Simulation summary

a freestanding (112)-oriented tetragonal ZrO$_{2}$ (P42/nmc) thin film with a thickness of 8 cation layers (3 adsorbed HCl per face per 37 Å² surface unit cell, indices based on a 3.6 × 3.6 × 5.2 Å unit cell) was studied in r2SCAN on r2SCAN+rVV10 geometries (remark: not checked against measurements; the bare film is only metastable; it may have no barrier to the lower form; only metastable), where its binding energy per adsorbed HCl relative to the pristine film (negative for favorable binding) equals -1.576 eV.

Within PBEsol on r2SCAN+rVV10 geometries, a vacuum-separated Hf$_{0.5}$Zr$_{0.5}$O$_{2}$ (100) slab containing 6 cation planes and constructed from the non-centrosymmetric orthorhombic structure (space group Pca2_1) (polar c axis, alternating Hf/Zr planes, 1 × (O → 2 F) per 26 Å² surface cell on each side) (remark: not checked against measurements; the bare film is only metastable) is found to have a substitution energy per O replaced with 2 F, relative to the clean slab, with HF as reactant and H$_{2}$O as by-product (negative if exothermic) of -2.447 eV.

a vacuum-separated HfO$_{2}$ (101) slab containing 4 cation planes and constructed from the non-centrosymmetric orthorhombic structure (space group Pca2_1) (P along c, adsorption of 1 OH⁻ on the P+ surface and 1 H⁺ on the P− surface per 36 Å²) was studied in r2SCAN+rVV10 (remark: not checked against measurements; the bare film is only metastable), where its H$_{2}$O adsorption energy per pair of charges placed on the faces, relative to the clean slab (negative if exothermic) equals -3.077 eV.